| compound | symmetry | theory | result |
|---|---|---|---|
| Sr(OH)Br·4H2O | P-1, No. 2 | r2SCAN + SOC | r2SCAN gap with the coupling 4.71 eV |
| Mg3ZnO4 | Pmmm, No. 47 | hybrid DFT (HSE06) | computed band gap 4.88 eV |